## MgZnNiO3 in P3m1, ion: O, by: vacancy, directions: 1
HSE06 (on a learned potential's structures, which DFT didn't relax again where its forces were small, with any size correction from that potential's own relaxations, and in HSE06's lattice) results
remark: here with no correction for the supercell's size
HSE06 migration energy for vacancy-mediated O diffusion along the most favorable pathway: 1.85 eV